* ScZr₄Os₅ (C2/m), (301̄) face: r²SCAN work function Φ 4.3 eV
* YVB₄ (P6/mmm), (112̄2) face: r²SCAN work function Φ 3.1 eV
* HfZn₂Al (P4/mmm), (110) face: GGA-PBEsol work function Φ 4.2 eV
* HoScHg (Pnma), (210) face: GGA-PBEsol work function Φ 3.7 eV
* Mg₂PbN (Cmcm), (061) face: r²SCAN work function Φ 3.5 eV
* MoTc₂Si (P4₂/mmc), (201) face: r²SCAN work function Φ 4.5 eV
* Ni2InP (Pmmn), (012) surface, no spin: GGA-PBEsol work function Φ 4.4 eV
* AgTe₃ (R3̄m), (101̄4) face: r²SCAN work function Φ 4.7 eV